Simulation summary

[GGA-PBEsol] AgAu5(10-10) (P-62m, No. 189), 8.6 Å film: workfunction = 5.1 eV
[vdW-DF2] BaSr2MoN4 (Pmn21), P substituting for N (site 1 of 3), 1 in 16: theoretical largest eigenvalue gap in the neighborhood of the Fermi level = 1.919 eV, theoretical gap between the highest occupied and lowest unoccupied levels = 1.919 eV
[WC] GaLiS2 (I-42d, No. 122): ΔHf = -1.1 eV per atom
[r²SCAN] Cu2NiTi (P21/m, No. 11): density of states within about 0.2 eV of the Fermi energy = 0.601 states/eV per atom
[HSE] PdHfGe (P31m, No. 157), antimony on the germanium site (next to 6 Hf and 3 Pd), 1 in 9: density of states within about 0.4 eV of the Fermi energy = 0.216 states/eV per atom
[r2SCAN+SOC] Au6SrSi (R-3m, No. 166): density of states within about 0.2 eV of the Fermi energy = 0.342 states/eV per atom
[GGA-PBEsol] Nb5W2 (I4/mmm): density of states within about 0.2 eV of the Fermi energy = 0.917 states/eV per atom, GH = 59.18 GPa, Young's modulus (Voigt–Reuss–Hill average) = 162.7 GPa, C11 = 337.9 GPa, C12 = 164.6 GPa, C13 = 155.4 GPa
[r2SCAN+D3(BJ)] half-Heusler IrHfSb, yttrium on the hafnium site, 1 in 16: substitution energy E_sub = 0.3 eV